Th5Sc3 [P4/mmm]; DFT (r2SCAN); volume 29.6 Å³/atom
Gd3AlO6 [Cmc21, orthorhombic]; DFT (r2SCAN); lowest optical vibration at Γ 73 cm⁻¹
Y6MnSi2S14 [P3, trigonal]; DFT (r2SCAN); volume 20.8 Å³/atom
CdBeS2 [I-42d, tetragonal]; AMSET without the carriers' screening of phonons (r²SCAN's bands fitted to HSE06's, with spin-orbit coupling); mobility of holes at 600 K by AMSET 7 cm²/(V s); peak power factor with holes at 600 K by AMSET 11.0 μW/(cm K²); Seebeck coefficient with 10¹⁹ holes per cm³ at 600 K by AMSET 465 μV/K; peak figure of merit with holes at 600 K for an assumed lattice 0.44; mobility of holes at 600 K by AMSET along the second-best axis 7 cm²/(V s); rate at which polar phonons scatter holes in the pure crystal at 600 K 246.7 per ps